DFT results

| Compound | Symmetry | Functional | Remark | Result |
|---|---|---|---|---|
| Sr3Sb2 | I-42d | r2SCAN+rVV10 | - | minimum Sr–Sb interatomic distance 3.24 Å |
| potassium manganese phosphide KMnP | P4/nmm, No. 129 | HSE | - | computed energy band gap 2.13 eV |
| lithium iron nitride | Ibam, No. 72 | r²SCAN | - | maximum sphere-projected spin moment 2.97 Bohr magnetons |
| Hf-Co-In compound Hf₂Co₂In | P4/mbm, No. 127 | r²SCAN | metallic, and in good metals electrons carry most of the heat | Pugh's ductility index (B/G) 1.89; longitudinal wave speed c_L 4.41 km/s; transverse sound velocity 2.46 km/s; mean acoustic wave velocity 2.74 km/s; Debye temperature 317 K; minimum lattice contribution to the thermal conductivity 0.79 W/m·K |
| La-Y-Pt compound LaY₂Pt₉ | R3̄m, No. 166 | r²SCAN | - | Bader partial charge averaged over La sites 1.71 e; Bader partial charge averaged over Y sites 1.83 e; Bader partial charge averaged over Pt sites -0.60 e |
| Zr-Ni-Al compound ZrNi₆Al₆ | Immm, No. 71 | r²SCAN | - | Zr-4d N(E_F) per eV per Zr atom 0.95; Ni-3d N(E_F) per eV per Ni atom 0.52; Al-3p N(E_F) per eV per Al atom 0.29 |
| Mg6CrVO8 | P4/mmm | HSE | - | magnitude of the largest Cr magnetic moment within atomic spheres 3.17 Bohr magnetons; magnitude of the largest V magnetic moment within atomic spheres 2.20 Bohr magnetons |
| C₁₄H₁₂B₂O₄ | P2₁/c, No. 14 | r2SCAN+rVV10 | - | K_0 24 GPa |
| scandium tungsten carbide ScWC₂ | R3̄m, No. 166 | r²SCAN | - | principal EFG component V_zz at the C site -0.55 ×10²¹ V/m²; EFG asymmetry parameter η at the C site 0.00 |
| SrAu9Sn2 | R-3m | r²SCAN | - | computed energy band gap 0.00 eV |
| Sc2TiNi4Ge4 | Immm | r²SCAN | - | principal EFG component V_zz at the Sc site 1.16 ×10²¹ V/m²; EFG asymmetry parameter η at the Sc site 0.89; magnitude of C_Q(Sc) 6.17 MHz; Sc NQR frequency ν_NQR (highest line) 1.21 MHz; principal EFG component V_zz at the Ti site -0.35 ×10²¹ V/m²; EFG asymmetry parameter η at the Ti site 0.19 |
| C₆H₁₈Cl₄P₂W | P2₁/c, No. 14 | r2SCAN+rVV10 | - | chlorine 3p occupation number per atom 5.4; chlorine 3p band centre (filled states only, valence band top at zero) -3.28 eV |